DFT results

regular Si-O bond in the near-interface region of SiO$_{2}$ on the (001) surface of Si$_{0.75}$Ge$_{0.25}$ strained to Si, 0.8 Å into the amorphous SiO2 from interface 1, total charge 0, reaction: among the atoms of Si-O + HCl, a step that breaks Cl-H and forms Si-Cl and O-H; RPBE (remark: one path at one site in one model; not checked against measurements); energy of the initial state relative to the neutral site alone and HCl in the gas 1.35 eV; energy of the final state relative to the neutral site alone and HCl in the gas 2.48 eV